Calculated properties

[r²SCAN] wurtzite ZnO [P63mc], Ag on Zn's site next to N on O's site, charge 0, C1 symmetry: average distance between the defect N and its 3 neighbouring Zn atoms in a supercell of 72 lattice sites sampled at a single k-point = 1.954 Å, net integrated spin magnetization = 2 μB